Ru8Y3CsGe4Si2As2 (P4/mmm) / DFT (r2SCAN) / K0: 90 GPa
SnMgN2 (I4_1/amd) / r²SCAN+rVV10 / K0: 177 GPa
Hf5TaC6 (C2/m) / DFT (r2SCAN) / K0: 262 GPa
GdMg11TiSi11O36 (Pm) / DFT (r2SCAN) / K0: 213 GPa
Sn2GaNi20B6 (Fm-3m) / DFT (r2SCAN) / K0: 232 GPa
LiC6 (P6/mmm) / DFT (r2SCAN) / K0: 161 GPa
ReSrO4 (I4_1/a) / DFT (r2SCAN) / K0: 73 GPa
Zn4PNCl2 (I-42m) / r²SCAN+rVV10 / K0: 68 GPa